the Fe-Ni compound Fe3Ni2 in Fmmm (+0.5% equibiaxial strain in (001)) was studied in GGA-PBEsol, where its lattice parameter a equals 3.059 Å, its length of lattice vector b equals 3.776 Å, its unit-cell edge length c equals 18.82 Å, its volumetric mass density equals 8.704 g/cm³, its mean nearest-neighbour distance equals 2.401 Å and its shortest Fe–neighbor distance in the first coordination shell equals 2.397 Å.

Within GGA-PBEsol, ordered PdTe0.5Se0.5S in Pc (uniaxial [001] strain of +3.6%, laterally clamped) (remark: doubtful: it relaxed to a cell whose proportions differ from the given one's by over 8%) is found to have an energy difference ΔE with respect to the unstrained lattice of 1.389 meV atom⁻¹ and an axial stress under uniaxial loading (tensile positive) of 0.634 GPa.

Within PET-OMat-S (machine-learned potential), CuPbBi2 in P4/mmm (remark: without LO-TO splitting) is found to have a highest Γ-point phonon frequency of 88 cm^-1.

gallium aluminum arsenide (Ga4Al3As7) in Cm (Cm site ordering, fraction of unlike pairs = 48%) was studied in GFN1-xTB (tight binding), where its bulk modulus K equals 61 GPa.

hafnium titanium nitride (HfTi6N7) in C2/m was studied in SevenNet-0 (machine-learned potential), where its G_VRH equals 129.7 GPa, its Young's modulus E in the Hill approximation equals 337.5 GPa, its νH equals 0.301, its isotropic aggregate VP equals 8.236 km s⁻¹, its transverse wave speed cT in a polycrystalline solid equals 4.391 km s⁻¹ and its Debye temperature (elastic) equals 679.2 K.

Within GGA-PBE, the Nb-Mo compound NbMo in Cmmm (pressure: 16 GPa) is found to have a lowest Γ-point phonon frequency excluding acoustic modes (imaginary reported as negative) of 202.1 cm^-1.

cadmium tin oxide (CdSn2O3) in C2/m (uniaxial strain ε = -1.2% along [010]) was studied in r²SCAN, where its d_max from Sn to its first coordination shell equals 2.217 Å and its average strain perpendicular to the loading direction equals 0.284 %.

Within GGA-PBE, strontium platinum arsenide (SrPtAs) in P6_3/mmc (uniaxial strain ε = -1.2% along [1-100]) is found to have an average strain perpendicular to the loading direction of 0.451 %.

hafnium zirconium oxide (HfZr2O6) in Immm (pressure: 8 GPa) was studied in GGA-PBEsol, where its lattice parameter a equals 3.538 Å, its length of lattice vector b equals 5.003 Å, its unit-cell edge length c equals 10.61 Å, its volumetric mass density equals 8.079 g/cm³, its mean nearest-neighbour distance equals 2.159 Å and its shortest O–neighbor distance in the first coordination shell equals 2.154 Å.

Within revPBE, ordered Hf0.75Zr0.25O2 in Pmm2 is found to have a computed energy band gap of 4.4 eV.

Within GGA-PBEsol, tin oxide (SnO2) in P6_222 is found to have a computed energy band gap of 1.8 eV. Experiment gives SnO2 (rutile, P42/mnm) a band gap of 3.7 eV (0 K).

AlB5As6 in P-6m2 was studied in PBE+D4 (remark: doubtful: it includes the strain energy of another functional's geometry), where its ΔHf equals 0.7 eV/atom.

hexagonal La2O2S (+2.4% biaxial strain parallel to (11-20), zero out-of-plane strain) was studied in optB88-vdW, where its lowest Γ-point phonon frequency excluding acoustic modes (imaginary reported as negative) equals 94.73 cm^-1.

SiGeN2O in Cc (+2% uniaxial strain along [100]) was studied in r²SCAN (remark: doubtful), where its hole eff. mass (directional harmonic avg.) equals 3.402 m0.

Fe4STe3 in Pmm2 (-1% biaxial strain in the (100) plane) was studied in PET-OMat-S (machine-learned potential), where its energy difference ΔE with respect to the unstrained lattice equals 1.018 meV atom⁻¹ and its direction-averaged in-plane stress σip (positive for tension) equals -0.134 GPa.

Within GGA-PBEsol, IrNi7Ge2Si6 in Pm is found to have a DOS near EF (about ±0.4 eV) of 0.299 states/eV per atom.

Within GGA-PBE, a two-dimensional crystal of SnSeTe (in the unit cell of MoSeTe) is found to have a DOS near EF (about ±0.2 eV) of 0.540 states/eV per atom.

MoSiC2 in R3m (+2.4% biaxial strain in the (10-10) plane) was studied in TPSS, where its DOS near EF (about ±0.2 eV) equals 0.410 states/eV per atom and its average electron speed at the Fermi level equals 2.940 10⁵ m/s.

Within GW (G₀W₀@PBE), ice VIII (H2O) in I4_1/amd (+0.5% equibiaxial strain in (001)) is found to have a computed energy band gap of 8.6 eV. Experimentally, unstrained H2O (ice, P63/mmc) has an optical gap of 7.4 eV (ultraviolet absorption edge).

Within GGA-PBEsol, lead titanium bismuth oxide (Pb2TiBiO6) in Fm-3m is found to have a DOS near EF (about ±0.2 eV) of 0.204 states/eV per atom.

cadmium telluride (CdTe) (-0.75% equibiaxial strain in (001)) was studied in r²SCAN, where its energy difference ΔE with respect to the unstrained lattice equals 0.620 meV atom⁻¹ and its direction-averaged in-plane stress σip (positive for tension) equals -0.303 GPa.

Within LDA, a two-dimensional crystal of Sc6SSe4Te4 (remark: doubtful: it includes the strain energy of another functional's geometry) is found to have a ΔHf of -1.5 eV/atom.

strontium lead tin oxide (Sr2PbSnO6) in I4/m was studied in SevenNet-0 (machine-learned potential), where its lowest Γ-point phonon frequency excluding acoustic modes (imaginary reported as negative) equals -108.8 cm^-1.

Within PBE0, H2MnO2 in C2/m is found to have a largest atomic spin magnetic moment of 4.318 μB. Experiment gives H2MnO2 (trigonal, P-3m1) an ordered moment of 4.9 μB (for Mn, 4.2 K).